| formula | symmetry | system | experiment | functional | remark | result |
|---|---|---|---|---|---|---|
| Nb2Ru | I4/mmm | (001) surface, 9.6 Å film | - | hybrid DFT (HSE06) | - | E_vac − EF 4.12 eV |
| LaBr2 | R3m | sheet, 4 layers | - | rev-vdW-DF2 | - | E_vac − EF 4.25 eV |
| HfZrSbAs | P6̄m2, No. 187 | (112̄0) surface, 9.7 Å film | - | rev-vdW-DF2 | - | calculated bandgap energy 0.00 eV |
| PbSnTe2 | - | (11-20) film, about 9 Å thick ({110} on the underlying cubic axes), with Se for the outermost Te | - | rev-vdW-DF2 | - | IP 4.59 eV |
| chalcopyrite MgSnSb₂ | - | (110) surface, 9.2 Å film | - | DFT (LDA) | doubtful: it includes the strain energy of another functional's geometry | surface energy per unit area 0.56 J m-2 |
| MgCd₂S₃ | - | thin film exposing the (101̄0) face, about 10 Å thick ({211} on the underlying cubic axes), with Hg for the outermost Cd | - | DFT (r2SCAN) | - | calculated minimum direct band gap 0.730 eV |
| Zr₂TaSi₂ | P4/mbm, No. 127 | (100) surface, 17.1 Å film | - | DFT (PBEsol) | - | surface energy per unit area 2.81 J m-2 |
| Ta₂Ti₃Ru₇ | P3m1, No. 156 | - | - | DFT (PBEsol) | - | V/N 15.1 Å3/atom |
| V₄CuTe₈ | F4̄3m, No. 216 | (001) surface, 16.1 Å film | - | MS-PBEl | - | total magnetic moment per atom 0.50 Bohr magnetons per atom |
| Hf3N4 | C2/m | - | Hf3N4 (cubic (c-Hf3N4), I-43d): density = 13.06 g/cm³ | hybrid DFT (HSE06) | - | unit-cell parameter a 10.59 Å; cell parameter along the b axis 3.202 Å; cell length c 5.635 Å; mass density 10.68 g/cc; mean NN distance 2.150 Å; lattice parameter β (conventional cell) 105.6 degrees |
| HfGeO₄ | P4̄2₁m, No. 113 | (100) surface, 4.6 Å film | - | hybrid DFT (HSE06) | - | surface energy per unit area 1.05 J m-2 |
| Ni₂Sn | P6₃/mmc, No. 194 | point defect Al_{Ni} (11-fold site), 1 in 24 | - | PET-OMat-S (machine-learned potential) | - | energy of substitution 0.83 eV |
| ScInS₃ | Cc, No. 9 | point defect Sb_{S} (next to 2 In and 1 Sc), 1 in 18 | - | rVV10 | - | calculated energy of the lowest unoccupied state relative to the highest occupied state 0.169 eV |
| WTi₂VC₄ | R3m, No. 160 | - | - | PET-OMAD-S (machine-learned potential) | without LO-TO splitting | ω_max(Γ) 715 cm⁻¹ |
| Pt3Si | C2/m | (110) surface, 9.1 Å film | - | DFT (r2SCAN) | - | E_vac − EF 5.41 eV |
| Cd₃Hg₃S₅Te | P3m1, No. 156 | neutral point defect Teᵢ, 36-atom cell, from the pure elements | - | hybrid DFT (HSE06) | doubtful: it includes the strain energy of another functional's geometry | formation enthalpy 1.64 eV |
| D019 WIr₃ | - | point defect Sb_{W}, 16.7% Sb | - | r²SCAN+SOC | - | electronic density of states near the Fermi level (within about 0.4 eV) 0.539 states/eV per atom |
| KRuO₃ | R3̄m, No. 166 | (101̄1) surface, 13.4 Å film | - | AM05 | doubtful: it includes the strain energy of another functional's geometry | surface energy per unit area 0.48 J m-2 |
| NaLi₂Ca₆N₃Se₃ | C2/m, No. 12 | - | - | DFT (PBEsol) | doubtful: it relaxed to a cell whose proportions differ from the given one's by over 8% | hole eff. mass (directional harmonic avg.) 0.384 m₀; excess enthalpy over a mechanical mixture of P4/mmm LiCa₂NSe and P4/mmm NaCa₂NSe -1.086 meV/atom |
| Zr₂TiNb₂N₅ | I4mm, No. 107 | - | - | DFT (r2SCAN) | - | ΔEf -1.59 eV/atom |
| CoNi₂Cu₂Al₅ | P4mm, No. 99 | - | - | r²SCAN+rVV10 | - | total magnetic moment per atom 0.08 Bohr magnetons per atom |
| MgAg₂Cu | I4̄m2, No. 119 | (100) surface, 7.9 Å film | - | EAM (force field) | - | surface energy per unit area 0.85 J m-2 |
| KYTe₂ | R3̄m, No. 166 | point defect Sb_{Te}, 1 in 14 | - | TASK | - | calculated widest band gap in the vicinity of the Fermi level 2.202 eV; calculated energy of the lowest unoccupied state relative to the highest occupied state 0.000 eV |
| Li₃RhH₄ | Cmcm, No. 63 | point defect Ni_{Rh}, 1 in 8 | - | DFT (r2SCAN) | - | energy of substitution 1.25 eV |